Simulation summary

Q: What does DFT (PBE) give for Ti6AlSiC4 [P-6m2]?
A: The electronic DOS in a window of about ±0.4 eV centered on the Fermi energy is 0.311 states/eV per atom.

Task: estimate the DFT (r2SCAN) result for In6PAs2Sb3 [Cm] (+1% biaxial strain parallel to (100)).
Answer: electronic DOS in a window of about ±0.4 eV centered on the Fermi energy 0.406 states/eV per atom, energy difference ΔE with respect to the unstrained lattice 1.589 meV per atom and mean in-plane stress σ∥ (positive = tensile) 1.034 GPa

Task: estimate the DFT (r2SCAN) result for Ca7La [P-6m2] (-3% biaxial strain parallel to (0001)).
Answer: ε⊥ (normal to the (0001) plane) 0.738 %

Task: estimate the DFT (PBEsol) result for Pb2SbNbO6 [Pmm2].
Answer: electron effective mass 0.50 m_0

Q: What does MACE-MPA-0 (machine-learned potential) give for GaNbC2 [P63mc] (+1.5% biaxial strain in the (11-20) plane) (remark: doubtful: it relaxed to a cell whose proportions differ from the given one's by over 8%; without LO-TO splitting)?
A: The highest optical phonon frequency at Γ is 543 cm^-1.

Task: estimate the DFT (PBE) result for CuAuO2 [R-3m] (at 2 GPa).
Answer: ΔV/V0 -1.496 %

Q: What does GFN1-xTB (tight binding) give for ordered Si1.5Ge0.5C [P3m1] (P = 1 GPa)?
A: The electronic DOS in a window of about ±0.4 eV centered on the Fermi energy is 0.280 states/eV per atom.

Task: estimate the DFT (PBE) result for ordered Sn0.25Ge0.25Si0.5O2 [Cmmm] (-1.6% biaxial strain parallel to (001)).
Answer: distance from Sn to its farthest first-shell neighbor 2.029 Å and ε⊥ (normal to the (001) plane) 1.037 %

Task: estimate the DFT (PBEsol) result for LuH2Cl [P6/mmm].
Answer: heat of formation -1.2 eV per atom

Q: What does DFT (PBEsol) give for K2Na2OI2 [I4/mmm] (+2.4% biaxial strain parallel to (001))?
A: The unit cell dimension a is 5.337 Å, the c lattice constant is 15.32 Å, the density is 2.999 g/cm3, the average nearest-neighbor distance is 2.588 Å, the min. Na–1NN distance is 2.208 Å and the distance from Na to its farthest first-shell neighbor is 2.208 Å.

Task: estimate the WC result for Hf2W2C3 [R-3m] (+1.5% uniaxial strain along [0001]).
Answer: electronic DOS in a window of about ±0.2 eV centered on the Fermi energy 0.474 states/eV per atom

Q: What does DFT (PBE) give for VNb2TaO8 [P2/m] (-1.5% biaxial strain parallel to (100)) (remark: doubtful)?
A: The electronic DOS in a window of about ±0.4 eV centered on the Fermi energy is 0.439 states/eV per atom, the maximum local spin moment is 1.506 Bohr magnetons, the energy difference ΔE with respect to the unstrained lattice is 3.976 meV per atom and the mean in-plane stress σ∥ (positive = tensile) is -3.484 GPa.

Task: estimate the RPBE result for SnSi2CGe2 [P3m1].
Answer: electronic DOS in a window of about ±0.2 eV centered on the Fermi energy 0.271 states/eV per atom

Q: What does DFT (PBE) give for Cs2ReCl6 [Fm-3m]?
A: The bulk elastic modulus is 9 GPa.

Q: What does DFT (PBEsol) give for arsenopyrite (FeAsS) (-1.5% biaxial strain parallel to (001))?
A: The computed Eg is 0.8 eV.
As measured, unstrained FeAsS (P21/c) has a band gap of 0.78 eV.

Q: What does DFT (PBE) give for In2Al8P5Sb5 [Cm] (+3% uniaxial strain along [010])?
A: The computed Eg is 0.6 eV.